Σ25 (710)[001] symmetric tilt grain boundary in β-Sn
functional: r2SCAN
remark: r2SCAN puts another bulk phase lower; may depend on the cell's size; the boundary is a wide layer
r_void,max (void center to nearest nucleus): 2.45 Å